DFT results

Formula  Symmetry  Functional  Energy of formation [eV/atom]
Li$_{2}$La$_{2}$Sb$_{2}$S  I4/mmm  r2SCAN+rVV10  -1.44